rSCAN run on tetragonal HfPt2Pb in P4/mmm, tetragonal (remark: doubtful: it includes the strain energy of another functional's geometry) finished: enthalpy of mixing ΔH_mix from the Pm-3m end members Hf3Pb and Pt3Pb = -358.1 meV per atom